formula & symmetry & system & functional & remark & result \\
\hline
SrCa2NSb & P4/mmm & - & WC & doubtful: the gap is so narrow that the bands may be inverted & electron effective mass m* 0.13 mₑ \\
SnS & Cmc21 & -3% biaxial strain in the (001) plane & rev-vdW-DF2 & - & strain energy 8.658 meV/atom; direction-averaged in-plane stress σ$_{ip}$ (positive for tension) -1.897 GPa \\
Zn$_{3}$Mg$_{2}$O$_{5}$ & I$\bar{4}$m2 & P = 6 GPa & DFT-r2SCAN & - & ΔV/V$_{0}$ -3.832 % \\
defect chalcopyrite cadmium thioaluminate & - & - & DFT-r2SCAN & - & lowest zone-center optical phonon frequency (negative if imaginary) 90.65 cm-1; mean electronic dielectric constant ε$_{∞}$ 4.647; isotropically averaged refractive index n(λ → ∞) 2.156; birefringence Δn (n$_{e}$ − n$_{o}$) -0.029 \\
chalcopyrite magnesium germanium phosphide & - & uniaxial ε_[001] = +2.4%, ε$_{⊥}$ = 0 & DFT-r2SCAN & - & strain energy 3.397 meV/atom; uniaxial stress σ (positive in tension) 2.046 GPa \\
CsPbAlCl6 & P312 & - & DFT-r2SCAN & doubtful & m$_{h}$* (harmonic average over directions) 6.439 mₑ \\
SnCa$_{2}$SrO & P4/mmm & - & DFT (LDA) & - & lowest zone-center optical phonon frequency (negative if imaginary) 94.87 cm-1 \\
GaCoMn$_{2}$ & F$\bar{4}$3m & +2.4% isotropic strain within the (001) plane & DFT-PBEsol & doubtful & V/N 11.6 A^3/atom \\